DFT results

## TiO2 (I41/amd), anatase structure, in shear on (010) along [100], other stresses relaxed
GGA-PBEsol results
remark: the same calculation in r2SCAN missed its lab check; in r2SCAN an instability sets in before the peak
theoretical shear strength at the first true-stress peak: 19.9 GPa

## copper (Cu) (Fm-3m, cubic), in shear on (111) along [1-10], other stresses relaxed
r²SCAN results
remark: this method missed its lab check
theoretical shear strength at the first true-stress peak: 2.82 GPa
τ_ideal/G: 0.075

## InAs (F-43m), in shear on (001) along [110], other stresses relaxed
HSE06 on r²SCAN geometries results
remark: the same calculation in r2SCAN missed its lab check
theoretical shear strength estimated at the r2SCAN peak-stress strain: 8.25 GPa

## boron nitride (BN) (P6_3/mmc, hexagonal), layered hexagonal structure, in shear on (10-10) along [-12-10], other stresses relaxed
HSE06 on r²SCAN+rVV10 geometries results
remark: the same calculation in r2SCAN+rVV10 missed its lab check; in r2SCAN+rVV10 an instability sets in before the peak
ideal shear strength (estimated at r2SCAN+rVV10's peak strain): 98.2 GPa

## sodium chloride (NaCl) (Fm-3m, cubic), in shear on (111) along [11-2], other stresses relaxed
RPBE results
remark: the same calculation in r2SCAN missed its lab check; in r2SCAN an instability sets in before the peak
theoretical shear strength at the first true-stress peak: 2.96 GPa